crystal  system  theory  remark  result
Ru(0001) surface with a 1/4 ML p(2×2) oxygen adlayer in hcp hollow sites  C atom (bonded to H, 2 C and Hf; one of 10 alike) of intact adsorbed HfCp2Cl2, coverage 0.99 per nm²  RPBE ΔSCF on r2SCAN+rVV10 geometries  its lab check passed, but had no case like this  core-level C 1s binding energy (from the Fermi level, calibrated to one measured line) 284.38 eV
β-Si3N4(0001) with 6.0 NH2 and 6.0 NH per nm²  C atom (in C8H8O2Ru; bonded to H, 2 C and Ru; C-C 1.42 to 1.43 Å, C-Ru 2.16 Å; one of 2 alike) of the adsorbed product of the step Ru(chd)(CO)3 → Ru(chd)(CO)2* + CO (chd = 1,3-cyclohexadiene), coverage 0.67 per nm²  HSE06 ΔSCF on r2SCAN+rVV10 geometries  its lab check passed, but had no case like this; the product may have lower forms  core-level C 1s binding energy (from the vacuum level of the adsorbate-free surface, calibrated to one measured line) 288.99 eV
clean CoSi2(111) with the surface stacking sequence Si/Co/Si  C atom (in C8H24N4Ta; bonded to 3 H and N; one of 8 alike) of reacted Ta(NMe2)5 (split into C8H24N4Ta (on Co and Si) and C2H6N (on Si)), coverage 0.91 per nm²  RPBE ΔSCF on r2SCAN+rVV10 geometries  its lab check passed, but had no case like this; other products may be lower  core-level C 1s binding energy (from the Fermi level, calibrated to one measured line) 285.34 eV
a-SiO2 with OH coverage of 4.1 nm⁻²  C atom (in a molecule with no bond to the surface; bonded to 3 H and C) of intact adsorbed acetic acid, coverage 0.69 per nm²  PBEsol ΔSCF on r2SCAN+rVV10 geometries  its lab check passed, but had no case like this; one small patch, and a learned potential made the glass; the surface is metastable, as it has a lower form  core-level C 1s binding energy (from the vacuum level of the adsorbate-free surface, calibrated to one measured line) 291.09 eV
bare (100) face of MgO  C atom (in C2H3O2; bonded to 2 O and C) of reacted acetic acid (split into C2H3O2 (on Mg) and H (on O)), coverage 0.71 per nm²  HSE06 ΔSCF on r2SCAN+rVV10 geometries  other products may be lower; less sure, as electrons probably drifted into a level that the hole pulls down  core-level C 1s binding energy (from the vacuum level of the adsorbate-free surface, calibrated to one measured line) 293.11 eV
hydroxylated (-111) surface of monoclinic HfO2 with 2.3 terminal and 2.3 bridging OH groups per nm²  C atom (in C7H11HfN; bonded to 3 H and N; one of 2 alike) of the adsorbed product of the step O-H* + O-Hf(C5H5)(NMe2)2* → (O)2Hf(C5H5)(NMe2)* + HNMe2 (earlier: HfCp(NMe2)3 binds at O-H and loses NMe2 as HNMe2), coverage 0.76 per nm²  PBEsol ΔSCF on r2SCAN+rVV10 geometries  its lab check passed, but had no case like this; the product may have lower forms  core-level C 1s binding energy (from the vacuum level of the adsorbate-free surface, calibrated to one measured line) 290.32 eV
bare Mo(110)  C atom (bonded to 2 H, O and C) of intact adsorbed EtOH, coverage 0.89 per nm²  r2SCAN ΔSCF on r2SCAN+rVV10 geometries  -  core-level C 1s binding energy (from the Fermi level, calibrated to one measured line) 286.77 eV
bare (10-10) face of AlN  C atom (in CH3; bonded to 3 H, and to Al of the surface) of reacted SiMe3(NMe2) (split into C4H12NSi (on Al and N) and CH3 (on Al)), coverage 1.08 per nm²  HSE06 ΔSCF on r2SCAN+rVV10 geometries  its lab check passed, but had no case like this; other products may be lower  core-level C 1s binding energy (from the vacuum level of the adsorbate-free surface, calibrated to one measured line) 288.03 eV
gaseous bis(1-dimethylamino-2-methyl-2-propoxo)nickel (Ni(dmamp)2)  C atom (bonded to O and 3 C; one of 2 alike), isolated molecule  r2SCAN ΔSCF on r2SCAN+rVV10 geometries  its lab check passed, but lacked some of these elements  core-level C 1s binding energy (from the vacuum level, calibrated to one measured line) 291.04 eV; core-level C 1s binding-energy shift (relative to C bonded to 4 H in gaseous CH4) 0.20 eV; initial-state part of the C 1s shift (relative to C bonded to 4 H in gaseous CH4) 1.59 eV; final-state (screening) part of the C 1s shift (relative to C bonded to 4 H in gaseous CH4) -1.39 eV
bare (110) face of RuAl  C atom (bonded to O and Co, and to 2 Ru and Al of the surface; one of 2 alike) of intact adsorbed CoCp(CO)2, coverage 1.00 per nm²  r2SCAN ΔSCF on r2SCAN+rVV10 geometries  its lab check passed, but had no case like this  core-level C 1s binding energy (from the Fermi level, calibrated to one measured line) 285.35 eV
bare cubic TaN(100), distorted  C atom (in CF2; bonded to 2 F, and to Ta of the surface) of reacted CF4 (split into CF2 (on Ta) and 2 × F (on Ta)), coverage 0.65 per nm²  RPBE ΔSCF on r2SCAN+rVV10 geometries  its lab check passed, but had no case like this; the thin slab distorts; the surface is metastable, as it has a lower form; the slab is probably too thin, so it may be 0.4 eV off; other products may be lower  core-level C 1s binding energy (from the Fermi level, calibrated to one measured line) 286.02 eV
bare NiAl(110)  C atom (bonded to O and Mo; one of 4 alike) of intact adsorbed Mo(CO)6, coverage 1.08 per nm²  r2SCAN ΔSCF on r2SCAN+rVV10 geometries  its lab check passed, but had no case like this; at best metastable, as a reacted form is lower  core-level C 1s binding energy (from the Fermi level, calibrated to one measured line) 286.23 eV